DFT results

| Compound | Case | Method | Lowest Wiberg bond order from Fe to the ligand's phosphoryl O | Highest Wiberg bond order from Fe to the ligand's phosphoryl O | Bond order between iron and coordinated OH⁻ from Wiberg analysis | Smallest Wiberg bond order among the Fe–OH2 bonds | max Wiberg BO for Fe–aqua bonds |
|---|---|---|---|---|---|---|---|
| aqueous [Fe(C2H6O7P2)(OH)(H2O)3] | octahedral, sextet, ligand bound by 2 phosphoryl O, protonated at alcohol O and phosphoryl O ×2; ligand, in any protonation state: 1-hydroxyethane-1,1-diphosphonate | ωB97M-V/SMD//B3LYP-D4 with no outer waters | 0.22 | 0.35 | 0.63 | 0.18 | 0.20 |